Calculated properties

At the LAK on r2SCAN geometries level, an O atom (bonded to 2 In and 1 Ga; 3.90 Å from the defect) at an O vacancy holding two H (charge +2; as one H on metal and a hydroxyl; the missing O was bonded to 1 In, 1 Ga and 1 Zn; nearest metals Ga at 1.8 Å, In at 2.1 Å, Zn at 2.6 Å, Ga at 3.1 Å and Zn at 3.8 Å) in underdense amorphous InGaZnO4 of density 4.75 g/cm³ (remark: such values missed their lab check; a learned potential made the glass) shows a quadrupole coupling C_Q of ¹⁷O of 5.49 MHz.
According to HSE06 on r2SCAN geometries, an O atom (bonded to 3 In and 1 Zn; 3.23 Å from the defect) at interstitial H (charge +1; as a hydroxyl; nearest metals Zn at 2.3 Å, In at 2.6 Å, In at 2.6 Å, Zn at 2.6 Å and In at 2.9 Å) in amorphous In-Zn oxide (In:Zn = 2:1) (remark: such values missed their lab check; a learned potential made the glass) has a quadrupole coupling C_Q of ¹⁷O of -1.49 MHz.
According to HSE06 on r2SCAN geometries, an O atom (bonded to 1 In and 2 Ga at 1.82 to 2.20 Å) in amorphous phase of In-Ga-Zn-O with 2:3:1 cation stoichiometry (pristine structure from quench run 1) (remark: such values missed their lab check; a learned potential made the glass) has a quadrupole coupling C_Q of ¹⁷O of 4.94 MHz.